Calculated properties

Ag8CuF6 in P-1, No. 2 / r²SCAN / formation energy per atom -1.0 eV/atom
eitelite Na2Mg(CO3)2 / r²SCAN / in-plane electron effective mass m*ab 1.1 m_e / c-axis electron effective mass 2.0 m_e
TlMgIO6 in P312 / r²SCAN / average volume per atom 12 Å3/atom
NaCeNiSe3 in P21/m, No. 11 / r²SCAN+rVV10 / nearest-neighbour bond length d(Ni–Se) 2.38 Å / nearest-neighbour bond length d(Ce–Se) 2.88 Å / nearest-neighbour bond length d(Na–Se) 3.00 Å
Ir3Se8 in R-3, No. 148 / r²SCAN / Re εr at 633 nm wavelength 20 / imaginary part of the dielectric function at 633 nm 9.7
Bi3O4F in R-3m / r²SCAN / number of electrons in occupied 2p states per F atom 5.7 / occupied F 2p band center relative to the valence band maximum -3.62 eV
Mg2FeTeO6 in P1, No. 1 / r²SCAN+U / calculated minimum direct energy gap 1.53 eV / calculated Eg (with SOC) 1.53 eV
SrPt3Ge2 in P6/mmm, No. 191 / r²SCAN / imaginary part of the interband dielectric function at 3 eV 7.9 / imaginary part of the interband dielectric function at 5 eV 6.9
FeNi2Rh3 in Cmmm, No. 65 / r²SCAN / net magnetization 1.16 T / spin polarization of the density of states at the Fermi level -34 %
SrMgAu2Ge in Imm2 / r²SCAN / average volume per atom 22 Å3/atom
Sc3AlSi2 in Immm, No. 71 / r²SCAN / mean atoms-in-molecules (AIM) charge on Sc 1.45 e / mean atoms-in-molecules (AIM) charge on Al 0.29 e / mean atoms-in-molecules (AIM) charge on Si -2.32 e
Ti2Rh5Sn in Pbam, No. 55 / r²SCAN / imaginary part of the interband dielectric function at 3 eV 32 / imaginary part of the interband dielectric function at 5 eV 8.6